{"compound": "NiAl (CsCl structure) Σ3 (111)[1-10] STGB containing Cu substituted for Ni", "system": "solute coverage 1.76 atoms/nm²", "method": "DFT-PBEsol", "remark": "not checked against measurements", "segregation energy from the same sort of site in bulk NiAl (negative if bound) (most stable site) [eV]": -0.21}